{"formula": "W_5 on clean β-Si3N4(0001)", "case": "lowest-energy structure found, unreacted with the surface", "xc": "rev-vdW-DF2", "remark": "the same calculation in r2SCAN+rVV10 missed its lab check; rests on an intact structure that is metastable against reacting with the surface; the surface is metastable, as it has a lower form; the flat form isn't level", "energy to split into supported clusters of 3 and 2 atoms [eV]": -0.98}